Calculated properties

* Pb4PtZr3O12 in R3c, K on Pb's site: r²SCAN, against HSE06's band edges acceptor energy level EA measured from the top of the valence band 0.49 eV, deepest defect level measured from the nearest band edge 0.49 eV
* N2 Se1 Zr2 in P6₃/mmc, No. 194, (101̄1)-oriented surface: r²SCAN+rVV10 (remark: may be polar) surface energy per unit area 1.7 J/m2
* BaMg2Sb2 in P-3m1: HSE06 formation energy -0.9 eV atom⁻¹
* Bi1 La1 O3 in P4/nmm, No. 129, (001)-oriented surface: r²SCAN+D4 VBM depth below vacuum 3.5 eV
* Li1 Pt2 Sn1 in Fm3̄m, No. 225: GGA-PBE theoretical density 13.34 g/cm^3, energy relative to the most stable decomposition products 13 meV atom⁻¹, energy of cohesion 4.54 eV atom⁻¹, N(EF) 0.44 per eV per atom
* Be2 Ni3 Pt2 in I4/mmm, No. 139: GGA-PBE formation energy -0.3 eV atom⁻¹
* AlN incorporating 9% GaN and 10^16.6 magnesium atoms per cm³, grown at 1125 °C with anion share 1 under a hydrogen pressure of 10^0 bar and subsequently heat-treated at 1125 °C: HSE (33% exact exchange) (remark: hydrogen from H2 or its compound with the anion, whichever gives it the lower chemical potential) acceptor binding energy 0.868 eV
* Ir3 Li1 in Imm2, No. 44, (001)-oriented surface: GGA-PBE surface energy per unit area 2.1 J/m2
* ZnSe doped to 10^17 cm⁻³ with lithium and grown at 700 °C with the anion chemical potential a fraction 1 of the way from the anion-poor to the anion-rich limit: our DFT code (r²SCAN) (remark: in holes, at the solubility limit) base-10 logarithm of the doping limit per cm³ 19.69
* Al3 Ca1 Co2 Si4 in P3̄m1, No. 164: r²SCAN magnetic moment 0.0 Bohr magnetons per atom
* S1 Si1 Th1 in I4/mmm, No. 139: r²SCAN+rVV10 theoretical density 7.44 g/cm^3, energy of cohesion 6.30 eV atom⁻¹, N(EF) 0.16 per eV per atom [measured: S1 Si1 Th1 (tetragonal, P4/nmm): density 7.42 g/cm³ (powder, calculated from X-ray cell)]
* CrB-type ZrNi, (010)-oriented surface, no spin: r²SCAN surface energy per unit area 1.6 J/m2
* Ti on nitride planes Al·Al·Ga·Al·Ga·Al·Al·Al on GaN at −2.4% strain, In in channel plane 2: our DFT code (PBE) (remark: planes in order from the GaN) sheet carrier concentration 12.0 10¹²/cm², φb,mean 1.37 eV, 2DEG depth 3.76 Å
* Nb1 P1 Rh1 in Pnma, No. 62: r²SCAN magnetic moment 0.0 Bohr magnetons per atom
* As in Si(001) under H at Δμ = −0.21 eV: VASP (PBE) γ_surf 0.463 J/m2, surface-clearing potential -0.947 eV, distance in μ from phase coexistence 0.086 eV, seg. energy -0.875 eV
* Ag1 Cl3 Ge1 in R3, No. 146: r²SCAN+rVV10 formation energy -0.8 eV atom⁻¹